When Ti<sub>2</sub>V<sub>2</sub>CN<sub>3</sub> (space group Cmmm) is calculated with r²SCAN, the density of electronic states g(E) within roughly 0.2 eV on either side of the Fermi level is 0.505 states/eV per atom.
When Mn<sub>3</sub>Fe<sub>2</sub>Ni (space group P3m1) is calculated with PET-OMat-S (machine-learned potential) (remark: without LO-TO splitting), the highest optical phonon frequency at Γ is 267 cm-1.
When TiSe (space group Pnma) (-3.6% biaxial strain in the (001) plane) is calculated with LDA, the density of electronic states g(E) within roughly 0.2 eV on either side of the Fermi level is 0.507 states/eV per atom, the total energy per atom referenced to zero strain is 25.93 meV per atom and the average in-plane normal stress (+ tensile, − compressive) is -7.027 GPa.
When Sc<sub>3</sub>IrO<sub>6</sub> (space group R-3) ((0001)-plane biaxial strain: +1%, cell clamped out of plane) is calculated with PBEsol, the harmonic mean of the directional hole effective masses is 2.458 m_0, the total energy per atom referenced to zero strain is 2.742 meV per atom and the average in-plane normal stress (+ tensile, − compressive) is 4.035 GPa.